Simulation summary

Calculations on BiTl<sub>3</sub>Cl<sub>6</sub> [Fm-3m] with HSE06@PBE yield a computed smallest valence-to-conduction band gap at the same k-point of 2.423 eV.

Calculations on Al<sub>4</sub>AsSb<sub>2</sub>P [Pm] with PBEsol+D3(BJ) yield a computed smallest valence-to-conduction band gap at the same k-point of 0.389 eV.

With HSE06@PBE, we obtain for Zn<sub>2</sub>Hg<sub>3</sub>BeS<sub>6</sub> [Cm] a computed smallest valence-to-conduction band gap at the same k-point of 1.490 eV.

Calculations on VLiK<sub>2</sub>S<sub>4</sub> [Fddd] ((001) in-plane biaxial strain of +2%) with LDA yield a computed smallest valence-to-conduction band gap at the same k-point of 1.410 eV.

Calculations on HfGeSi<sub>2</sub>O<sub>8</sub> [P3m1] (pressurized to 1.5 GPa) with HSE06@PBE yield a computed smallest valence-to-conduction band gap at the same k-point of 6.029 eV.

With GFN1-xTB (tight binding), we obtain for ZrTi3O8 [P1] (-0.5% biaxial strain in the (001) plane) (remark: doubtful: it relaxed to a cell whose proportions differ from the given one's by over 8%) a computed smallest valence-to-conduction band gap at the same k-point of 2.160 eV.

With HSE, we obtain for hexagonal InGaO3 [P63/mmc] (on the lattice of LuGaO3) a computed smallest valence-to-conduction band gap at the same k-point of 3.411 eV. Measurements on unstrained InGaO3 (β-Ga2O3 type, C2/m) find a band gap of 3.3 eV (approximate).

With HSE06@PBE, we obtain for KNaH2Te2 [Pm] a computed smallest valence-to-conduction band gap at the same k-point of 2.907 eV.

Calculations on NbTaK<sub>2</sub>O<sub>6</sub> [P4mm] ((001) in-plane biaxial strain of +1.6%) with GGA-PBE yield a computed smallest valence-to-conduction band gap at the same k-point of 2.225 eV.

With HSE06@PBE, we obtain for AlGaN<sub>2</sub> [P3m1] ((0001) in-plane biaxial strain of -1.6%) a computed smallest valence-to-conduction band gap at the same k-point of 3.989 eV.

Calculations on Si<sub>3</sub>GeSn<sub>2</sub> [I-4m2] (shear strain of +2.25% between the [001] and [110] directions) with HSE06@PBE yield a computed smallest valence-to-conduction band gap at the same k-point of 0.720 eV.

With GGA-PBEsol, we obtain for GaAgK<sub>2</sub>Cl<sub>6</sub> [Fm-3m] a computed smallest valence-to-conduction band gap at the same k-point of 0.612 eV.

Calculations on SnTiBa<sub>2</sub>O<sub>6</sub> [P4/mmm] ((100) in-plane biaxial strain of -1.6%) with HSE yield a computed smallest valence-to-conduction band gap at the same k-point of 3.500 eV.

With HSEsol, we obtain for Pb<sub>2</sub>NaRbI<sub>6</sub> [P4/mmm] a computed smallest valence-to-conduction band gap at the same k-point of 1.431 eV.

Calculations on Al<sub>4</sub>GaInN<sub>6</sub> [P3m1] (pressurized to 10 GPa) with PBE0@PBE yield a computed smallest valence-to-conduction band gap at the same k-point of 3.424 eV.

With r²SCAN, we obtain for CdZn2SeTe2 [Cm] (-2.4% biaxial strain in the (010) plane) a computed smallest valence-to-conduction band gap at the same k-point of 1.365 eV.